First-principles data

| compound | system | theory | remark | binding energy of occupied level 6 (counted from the highest, with levels of like energy grouped) [eV] | binding energy of occupied level 7 (counted from the highest, with levels of like energy grouped) [eV] |
|---|---|---|---|---|---|
| gaseous BMe3 | name: trimethylborane | G0W0@ωB97X-D3(BJ)//ωB97X-D3(BJ) | not checked against measurements | 22.0 | 23.3 |
| gaseous MeNH2 | name: methylamine | G0W0@ωB97X-D3(BJ)//ωB97X-D3(BJ) | not checked against measurements | 22.1 | 27.9 |